Q: What does PBEsol ΔSCF on r²SCAN+rVV10 geometries give for a surface Ru atom (bonded to 6 Al and 4 Ru, and to I of the adsorbate; level with the adsorbate-free surface's top heavy atom; one of 6 alike) beside reacted TiI4 (split into I3Ti (on Al and Ru) and I (on Al and Ru)) on bare RuAl(110) surface (at a coverage of 1.00/nm²) (remark: its lab check passed, but had no case like this; other products may be lower)?
A: The ΔEB(Ru 3d5/2) relative to the substrate line is -0.10 eV.